Simulation summary

Calculations on wurtzite GaAs (space group P63mc) (+1.5% biaxial strain in the (0001) plane) with PBE yield a (0001) out-of-plane strain of -0.475 %.
Calculations on MnPtNi6 (space group P4/mmm) with revPBE yield a calculated bandgap energy of 0.00 eV.
Calculations on orthorhombic TiLaNO2 (space group #51) (5 GPa) with LDA yield a direction-averaged hole mass mh (harmonic mean) of 0.381 m₀.
With PBEsol, we obtain for cubic AgCrK2Br6 (space group #225) a density of 4.167 g/cc, an average nearest-neighbour interatomic distance of 2.759 angstrom, a length of lattice vector a of 10.46 angstrom and a mean distance between the chromium site and the 6 closest atoms of 2.494 angstrom.
Calculations on cubic ZnGa3 (space group #221) with r2SCAN+rVV10 yield a cell volume per atom of 16.5 Å^3/atom.
With rigid-ion Morse (force field), we obtain for monoclinic NiCoO2 (space group #10) (+1.2% (001) biaxial strain) (remark: doubtful: it relaxed to a cell whose proportions differ from the given one's by over 8%) a cell volume per atom of 9.5 Å^3/atom.
With PBEsol, we obtain for orthorhombic Co6Ir (space group #63) a density of 11.04 g/cc, an average nearest-neighbour interatomic distance of 2.328 angstrom, a length of lattice vector a of 7.141 angstrom, a unit-cell edge length b of 5.746 angstrom, a c lattice constant of 8.004 angstrom and a mean distance between the iridium site and the 10 closest atoms of 2.442 angstrom.
Calculations on beta-AlGaO3 (space group #12) ((010) in-plane biaxial strain of +3.6%, no out-of-plane cell relaxation) with RPBE yield an E(ε) − E(0) of 29.09 meV per atom and a direction-averaged in-plane stress σip (positive for tension) of 11.19 GPa.